Calculations on Ba$_6$Gd$_2$O$_{18}$W$_3$ (R-3m) with r²SCAN yield a μ_Gd of 6.81 μ_B.
Calculations on SSb$_3$Sc$_5$ (P6$_3$/mcm) with r²SCAN yield a magnetization M of 0.0 μ_B/atom.